- the first transition state in the aqueous cleavage of the B-F bond of [B(OH)F2-F]⁻ by acid hydrolysis with H3O⁺, 3 further explicit waters, etchant at 1 mol/L, dissociative path; at this point: B-F breaks and H transfer: ωB97M-V/SMD//B3LYP-D4 B-F Wiberg bond order (bond to the leaving group) 0.18, partial charge on the central B from IAO population analysis 1.10 e, leaving-fluorine IAO charge -0.55 e
- the intermediate in the aqueous cleavage of the B-F bond of [B(OH)F2-F]⁻ by water (helped by HF), 3 further explicit waters, etchant at 1 mol/L, dissociative path; at this point: with the bond broken and nothing in its place: ωB97M-V/SMD//B3LYP-D4 B-F Wiberg bond order (bond to the leaving group) 0.09, partial charge on the central B from IAO population analysis 1.11 e, leaving-fluorine IAO charge -0.57 e